Simulation summary

formula & space group & system & functional & μ(Fe) at the nearest site to the fault plane [μB] & m_Fe away from the fault (bulk-like site) [μB] \\
\hline
Ta & Im-3m & Fe on Ta's site at the coherent twin boundary on (112), after sliding sideways from the ideal structure & DFT (r2SCAN) & 2.29 & 1.74 \\
InAs & F-43m & Fe on In's site at the antiphase boundary on (110), after sliding sideways from the ideal structure, charge 0 & DFT (r2SCAN) & 3.63 & 3.66 \\